formula  system  method  remark  result
amorphous In-Ga oxide (In:Ga = 3:1)  O atom (bonded to 2 In and 1 Ga; 3.10 Å from the defect) at an O vacancy holding one H (charge +1; as H on metal; the missing O was bonded to 1 In and 2 Ga; nearest metals Ga at 1.7 Å, In at 2.2 Å, Ga at 2.4 Å, Ga at 2.7 Å and Ga at 3.5 Å)  LAK on r2SCAN geometries  such values missed their lab check; a learned potential made the glass  ¹⁷O quadrupolar coupling constant C_Q -4.42 MHz
a-SiO2 (4.1 OH/nm²)  reaction O-[C6H12BO2]* + MoO2Cl2 → O-MoOCl2(O[C6H12BO2])* at a full inhibitor layer of pinacolborane (bound by HBpin + H* → BC6H12O2* + H2; 2.8 per nm²), less one molecule per cell,, 1.45 nm² slab cell, gas phase at 10 Pa  transition-state theory on rev-vdW-DF2//r2SCAN+rVV10  not checked against measurements; one patch of a glass that a learned potential made; the product can fall back, so it assumes a further step that takes 1 s; the slab has a lower form; with estimated vibrations  log10(r_net / s⁻¹) per site at 250 °C, competing reactions neglected -13.4; log10(r_net / s⁻¹) per site at 400 °C, competing reactions neglected -13.5; log10(r_net / s⁻¹) per site at 550 °C, competing reactions neglected -13.6
hydrogen-passivated germanium (110) surface outside the reaction site  reaction Ge2H6(g) → Ge2H5* + H* (dissociative adsorption) at two bonded surface atoms (bare Ge and bare Ge), surface cell area 1.36 nm²  rev-vdW-DF2//r2SCAN+rVV10  r2SCAN+rVV10 missed its lab check on barriers  energy barrier measured from the adsorbed state 0.77 eV; E_TS relative to separated reactants 0.40 eV; activation energy of the reverse reaction 1.82 eV; overall activation energy, largest rise from any state to a later one 0.77 eV
the bcc Mo(110) / about 10 Å of melt-quenched Ta3SiN2 / bcc Mo(110) junction  the lowest in energy of 3 small samples, listed from the bottom up, close-packed rows parallel  RPBE  the same calculation in r2SCAN missed its lab check; a learned potential made the glass  rigid-separation work at the weakest cleavage plane 4.25 J m⁻²; W_sep (relaxed) at the weakest rigid cut 2.52 J m⁻²; rigid W_sep between the lower Mo and the Ta3SiN2 4.71 J m⁻²; rigid W_sep of the interface between Ta3SiN2 and upper Mo 4.64 J m⁻²